Computed values

crystal, symmetry, theory, result, experiment
ilmenite-type LiNbO3, R-3, DD-r2SCANH, theoretical band gap E_g 6.50 eV, "LiNbO3 (trigonal, R3c): band gap 4.2 eV (single crystal)"
Cd6ZnTe7, R3m, PET-OMat-S (machine-learned potential), shear modulus (VRH average) 13.70 GPa; Hill-averaged Young's modulus 36.40 GPa; elastic tensor component C11 56.12 GPa; elastic tensor component C12 25.68 GPa; elastic tensor component C13 22.61 GPa; elastic tensor component C33 64.23 GPa, -